Computed values

At the transition-state theory on rev-vdW-DF2//r²SCAN+rVV10 level, the reaction EtI → C2H4I* + H* (by C-H scission; EtI = iodoethane) on clean (111) surface of copper (10 Pa gas pressure, 0.88 nm² cell) (remark: this method missed its lab check on sticking probabilities; a lower path may exist; with estimated vibrations) shows a decadic logarithm of the rate coefficient in s⁻¹ for reaction out of the adsorbed state at 250 °C of -0.3. At the hybrid DFT (HSE06) level, an O vacancy (charge +1; the missing O was bonded to 1 In and 2 Ga; nearest metals In at 1.2 Å, Ga at 2.6 Å, Ga at 3.1 Å, Ga at 3.3 Å and Zn at 3.4 Å) in amorphous multicomponent oxide with In, Ga and Zn cations in a mole ratio of 1:4:1 (remark: not checked against measurements; a learned potential made the glass) shows an energy measured from the midpoint of the two neighbouring charge states' energies (never thermodynamically stable if positive) of 0.80 eV. At the DFT (r2SCAN) level, the 12 O atoms (those within 4 Å of the defect) at an O vacancy (charge 0; the missing O was bonded to 1 Ga and 3 Zn; nearest metals Ga at 1.6 Å, Zn at 1.6 Å, Zn at 1.9 Å, Zn at 2.5 Å and Zn at 3.3 Å) in amorphous multicomponent oxide with In, Ga and Zn cations in a mole ratio of 1:3:6 (remark: not checked against measurements; a learned potential made the glass) shows an average defect-induced change in the initial-state O 1s binding energy of the same atoms of 0.00 eV. At the RPBE ΔSCF on r²SCAN+rVV10 geometries level, a C atom (bonded to 2 H, O and C) of intact adsorbed EtOH on bare cubic TaN(100), distorted (coverage 0.65 per nm²) (remark: not checked against measurements; the thin slab distorts; the surface is metastable, as it has a lower form; the slab is probably too thin, so it may be 0.4 eV off; the hole is probably overscreened in this small cell) shows a core-level C 1s binding-energy shift (relative to C bonded to 2 H, O and C in gaseous EtOH, after adding the adsorbate-free surface's work function) of -1.33 eV. At the optB88-vdW//rev-vdW-DF2 level, Ru(CO)5 adsorbed on Ru(0001) precovered with 7.5 H per nm² (1.59 nm² cell) (remark: the same calculation in rev-vdW-DF2 missed its lab check on clean surfaces; a ligand is bound by another atom than usual; it may split as it lands) shows a chemisorption or physisorption energy (negative if bound) of -3.70 eV. According to PBE0-D3(BJ)/SMD//B3LYP-D4, Y–O bond cleavage in Y(OH)F(H2O)-OY(OH)2(H2O) (a cluster model of Y2O3) by HCl in aqueous solution (via initial addition of the incoming ligand to the metal, 1 M etchant as a preformed complex, 3 added explicit waters) (remark: this method missed its lab check; the metal has fewer neighbors than in many solids, so may react far more easily than its film; the metal may hold too few waters; ωB97M-V's barriers on metals are below measured ones; forms with a further bridge, which can be much lower, were left out) has an activation free energy at 25 °C (largest rise from the reactants or any earlier minimum) of 40.0 kJ/mol and a lg(k/s⁻¹) per bond from Eyring theory at 25 °C and c(preassociated etchant) = 1 mol/L of 5.8. According to r²SCAN-D4//ωB97X-D3(BJ), the gas-phase addition MoOF4 + SiH4 → Mo(SiH3)(OH)F4 (remark: not checked against measurements) has an enthalpic barrier at 298 K from infinitely separated reactants along the singlet reaction path of 206.8 kJ/mol. At the LC-ωPBE level, a near-interface Si dangling bond backed by three O, SiO2 on Si(001) (3.1 Å into the amorphous SiO2 from interface 1, total charge 0, reaction: Si• + H2 → Si-H + H) (remark: one path at one site in one model; the products have a lower arrangement; the same calculation in HSE06 missed its lab check) shows a back-reaction barrier, Eb,rev of 0.31 eV and an EFS − EIS of 0.22 eV. According to DD-PBE0, N on O's site in amorphous In-Zn oxide (In:Zn = 1:1) (at an O site originally bonded to Zn at 1.97 Å, In at 2.17 Å, In at 2.17 Å, In at 2.22 Å) (remark: a learned potential made the glass; not checked against measurements, and a related check on crystals missed; one site in one model) has an energy change on filling the oxygen vacancy from ½N2 (charge 0 before and -1 after, Fermi level at the conduction band edge, negative if favourable) of 0.60 eV and an energy change on filling the oxygen vacancy from ½N2 (charge +2 before and -1 after, Fermi level at the conduction band edge, negative if favourable) of 0.65 eV. At the PBEsol ΔSCF on r²SCAN geometries level, an oxygen–vacancy defect pair (O(P)–Vac(In)) in cubic InP (F-43m) (charge -2, atom: O with 3 In at 2.17 Å, part of the defect) (remark: such values missed their lab check; one k-point can split like atoms by about 0.3 eV) shows an O 1s core-level binding energy shift relative to substitutional O on the P site in charge state +1 of -1.15 eV. According to transition-state theory on r²SCAN+rVV10, the reaction GeH4(g) → GeH3* + H* (dissociative adsorption) at the two atoms of one dimer (bare Si and bare Si) on clean Si(001)-2×1, with one P atom just under the site (2.36 nm² cell) (remark: this method missed its lab check on barriers) has a common logarithm of the barrier-crossing frequency per free site, in s⁻¹, from the gas at 1 Torr and 400 °C of 3.1, a common logarithm of the barrier-crossing frequency per free site, in s⁻¹, from the gas at 1 Torr and 600 °C of 3.1, a common logarithm of the barrier-crossing frequency per free site, in s⁻¹, from the gas at 1 Torr and 800 °C of 3.1, a common logarithm of the barrier-crossing frequency per free site, in s⁻¹, from the gas at 1 Torr and 1000 °C of 3.2, a log10 of the rate constant in s⁻¹ from the adsorbed state at 400 °C of 10.0 and a log10 of the rate constant in s⁻¹ from the adsorbed state at 600 °C of 10.5. At the r²SCAN on r²SCAN+rVV10 geometries level, a free-standing (101) film of 8 cation layers cut from polar orthorhombic (Pca21) ZrO2 (polar axis c, with 1 × (O replaced by N on the positive face and H⁺ added on the negative face) per 37 Å² cell) (remark: not checked against measurements) shows a surface energy σ (mean of both faces, relative to the crystal and free NH3 and H2O at 0 K) of 1.92 J m-2, an excess energy over the bulk monoclinic (P21/c) polymorph and free NH3 and H2O molecules at 0 K of 605.7 meV per cation, a parent bulk phase energy with the monoclinic (P21/c) bulk set to zero of 50.0 meV per cation and a reaction energy ΔEr of the bare film with NH3, releasing H2O, per pair of charges placed on the faces (negative if exothermic) of 0.091 eV. At the transition-state theory on ωB97M-V//r²SCAN+rVV10 level, the reaction O-H* + HfI4 → O-HfI3* + HI at a full inhibitor layer of butylphosphonic acid (bound by BuPO3H2 + OH* → PC4H10O3* + H2O; 3.3 per nm²) on OH-terminated amorphous HfO2 (6.7 OH nm⁻²) (10 Pa gas pressure, 1.19 nm² cell) (remark: not checked against measurements; from a constrained structure, not a true saddle; one patch of a glass that a learned potential made; the true top may be higher; with estimated vibrations) shows a decadic logarithm of the rate coefficient in s⁻¹ for reaction out of the adsorbed state at 250 °C of 2.9. According to PBEsol + defect scattering theory, silicon-site chromium in TiSi2 (Fddd) (axes labelled so that c > b > a) (remark: not checked against measurements; it's magnetic in only some functionals) has an isotropic average of the dilute-limit defect resistivity per at.% of 31.7 μΩ cm per at.%. At the PBE0-D3(BJ)//ωB97X-D3(BJ) level, gaseous SnCp⁻ (triplet, rearranged, anion of: (cyclopentadienyl)tin) (remark: the singlet is spin-contaminated, so the true gap is probably about twice this) shows a S–T gap E_singlet − E_triplet (without ZPVE) of 0.21 eV. At the ωB97M-V level, the gas-phase reaction Zr(NMe2)3(StBu) → Zr(NMe2)3(SH) + Me2C=CH2 shows a transition-state imaginary wavenumber (magnitude) of 800 1/cm, a transition-state C-H bond length (bond being broken) of 1.183 Å, a transition-state S-C bond length (bond being broken) of 2.980 Å and an interatomic distance between sulfur and hydrogen in the transition state, for the bond that forms of 2.086 Å. At the r²SCAN+rVV10 level, the removal of one surface atom as H2O(g) on rearranged form of fluorinated β-Ga2O3(010), with terminal F and bridging F, after adsorbing 5.8 HF per nm² (1.37 nm² cell) (remark: not checked against measurements; a rebuilt layer, which a real surface needn't reach; an upper bound) shows an energy cost of removal at the easiest site found, with any ligands abstracted from the surface of 1.42 eV. At the LAK on r²SCAN geometries level, an O atom (bonded to 2 In and 1 Ga; 2.83 Å from the defect) at an O vacancy (charge 0; the missing O was bonded to 1 In and 2 Ga; nearest metals Ga at 1.5 Å, Ga at 1.6 Å, In at 2.3 Å, In at 3.5 Å and Ga at 3.6 Å) in amorphous In-Ga oxide (In:Ga = 1:1) (remark: such values missed their lab check; a learned potential made the glass; includes a lasting rearrangement of the glass) shows a ¹⁷O QCC (C_Q) of 5.49 MHz. According to HISS + transition-state theory with a kT/h prefactor, oxygen vacancy near the a-SiO2/a-InGaZnO4 interface (model 2) (0.5 Å into the amorphous SiO2 from interface 2, total charge +1, reaction: H in the O vacancy → the vacancy + H on a nearby anion) (remark: one path at one site in one model; not checked against measurements) has a log10 of the ZPE-corrected forward rate constant in s⁻¹ at 125 °C of -25.1 and a log10 of the ZPE-corrected forward rate constant in s⁻¹ at 400 °C of -9.3. At the HSE06 (relaxed in HSE06) + transition-state theory with r²SCAN prefactors level, H interstitial in amorphous Ga-Zn-O (Ga:Zn = 5:1) (174-atom model no. 8) (remark: a learned potential made the glass; the activation energy is too high, to judge by measurements) shows an activation energy of the defect's diffusivity at charge +1, 100 to 400 °C of 1.33 eV and a log10 D0 (cm²/s), q = +1, 100–400 °C of -0.7. At the ωB97M-V//ωB97X-D3(BJ) level, the gas-phase dissociation AcOtBu⁻ (in loosely held pieces) → OtBu + CH3CO⁻ (parent molecule: tert-butyl acetate) (remark: not checked against measurements; the ion is at best metastable) shows a dissociation energy at 0 K of 3.58 eV. At the LAK on r²SCAN geometries level, R3m InGaZnO4 with 25% of the Zn atoms replaced by Nb (3.1×10²¹ cm⁻³) (Ga and Zn on separate crystal planes, periodically arranged neutral dopants, cell fixed to the undoped r2SCAN one, spin-orbit interaction omitted) (remark: not checked against measurements; the valence band edge is ill-defined) shows a shift on doping of the fourth-lowest level into which the valence band edge splits (majority spin) of -0.516 eV, a spectral weight of the fourth-lowest level into which the valence band edge splits (majority spin) of 34 %, a shift on doping of the fifth-lowest level into which the valence band edge splits (majority spin) of 5.176 eV and a spectral weight of the fifth-lowest level into which the valence band edge splits (majority spin) of 15 %. According to ωB97X-D3(BJ), gaseous MoCl2I⁺ (triplet, cation of: dichloroiodomolybdenum) has a net atomic charge of molybdenum in the Hirshfeld scheme of 0.73 e, a Hirshfeld charge per Cl atom of 0.04 e, a net atomic charge of iodine in the Hirshfeld scheme of 0.18 e, a Mo Hirshfeld spin population of 1.79, a Hirshfeld spin population per Cl atom of 0.02 and an I Hirshfeld spin population of 0.17. At the scalar-relativistic r²SCAN level, the isolated neutral Hf–Pb diatomic system (ΔE = E_pair − ΣE_atom, lowest electronic state identified) (remark: not checked against measurements) shows an interaction energy ΔE_int at 1 Å of 336.3 eV and an interaction energy ΔE_int at 1.1 Å of 215.9 eV.